According to rMS-RPBEl, a Mo₅Ti₂(0001) slab (R-3m, #166) (6.4 Å film) (remark: doubtful: it includes the strain energy of another functional's geometry) has a surface energy γ of 3.5 J/m².